Simulation summary

[HSE06+D3(BJ)] CuF3 (space group C2/m, no. 12), +4.5% shear, axes [010] and [001] (remark: doubtful: the result may have an error that comes from the set-up or the analysis): E_onset (α = 10 μm⁻¹) = 4.026 eV, power reflection coefficient at 589 nm = 8.716 %, optical constant n at 589 nm = 1.838, optical constant n at 193 nm = 0.676, imaginary refractive index (193 nm) = 0.943
[PBEsol] BaGeAs2O8 (space group C2/m, no. 12): E_onset (α = 10 μm⁻¹) = 4.411 eV, power reflection coefficient at 589 nm = 10.78 %, optical constant n at 589 nm = 1.978, imaginary refractive index (589 nm) = 0.000, optical constant n at 193 nm = 2.044, imaginary refractive index (193 nm) = 0.635
[TASK] Ba3Ga3Si2SbO14 (space group P321, no. 150): E_onset (α = 10 μm⁻¹) = 6.006 eV, power reflection coefficient at 589 nm = 6.508 %, optical constant n at 589 nm = 1.685, imaginary refractive index (589 nm) = 0.000, optical constant n at 193 nm = 1.868, imaginary refractive index (193 nm) = 0.241
[HSE06] YScO3 (space group Pnma, no. 62), -2% axial strain in the [001] direction: E_onset (α = 10 μm⁻¹) = 6.668 eV, power reflection coefficient at 589 nm = 11.23 %, optical constant n at 589 nm = 2.008, imaginary refractive index (589 nm) = 0.000, optical constant n at 193 nm = 2.667, imaginary refractive index (193 nm) = 0.012